Simulation summary

Task: estimate the DFT (PBEsol) result for a substitutional Ag impurity at the Pd site in tetragonal ScPdNi2 (P4/mmm) (substitution level 1/8) (remark: doubtful).
Answer: net spin moment of the cell 2.839 μB

Task: estimate the HISS result for vacancy-ordered double perovskite K2TiCl6 (Fm-3m).
Answer: calculated smallest direct gap 4.153 eV

Task: estimate the PET-OMat-S (machine-learned potential) result for a substitutional Si impurity at the Ge site in orthorhombic Cu2GeS3 (Imm2) (substitution level 1/5).
Answer: substitution energy -0.68 eV

Task: estimate the r2SCAN meta-GGA result for a substitutional Au impurity at the Zn site in stannite-type Cu2ZnSiS4 (substitution level 1/4).
Answer: lattice constant a 5.272 Å, lattice constant c 10.41 Å, mean distance from the doped site to its 4 nearest neighbours 2.453 Å and change in volume per atom 1.060 %

Task: estimate the SevenNet-0 (machine-learned potential) result for tetragonal Zr4RhGe (I422).
Answer: shear modulus (Hill average) 16.48 GPa, Young's modulus (Hill average) 47.36 GPa, elastic constant C11 152.0 GPa, elastic constant C12 115.3 GPa, elastic constant C13 114.7 GPa and elastic constant C33 135.8 GPa

Q: What does HSEsol give for a substitutional Hf impurity at the Ti site (site 2 of 3) in trigonal Ti3TaAl2C2 (P3m1) (substitution level 1/12)?
A: The density of states within about 0.4 eV of the Fermi level is 0.262 states/eV per atom.

Q: What does DFT (PBEsol) give for a neutral vacant Sr site in tetragonal SrCaIr2Si2 (P4mm) (24 atoms/cell)?
A: The density of states within about 0.4 eV of the Fermi level is 0.484 states/eV per atom.

Task: estimate the HSE06 hybrid DFT result for a substitutional P impurity at the O site (site 2 of 2) in rhombohedral La3BiO6 (R-3) (substitution level 1/24).
Answer: calculated widest gap near the Fermi level 2.284 eV, calculated gap between filled and empty levels 1.422 eV, net spin moment of the cell 1 μB and largest spin moment on one atom 0.543 μB

Task: estimate the DFT (PBEsol) result for the (100) facet of tetragonal Ta3TiC4 (I4/mmm) (8.8 Å thin film).
Answer: surface energy 1.79 J/m²

Q: What does HSE06 hybrid DFT give for a (100) thin film of Mn2Pt5Zn (~8 Å thick ({110} of the parent cubic lattice), outermost Mn replaced by V)?
A: The net magnetic moment is 0.97 μB per atom.

Q: What does r2SCAN+D3(BJ) give for a 2D form of monoclinic SbSeO (C2) (4 layers thick)?
A: The hole mass (harmonic mean over directions) is 2.203 m_e.

Q: What does r2SCAN meta-GGA give for cubic Hf2AgS4 (Fd-3m)?
A: The formation energy is -1.47 eV per atom.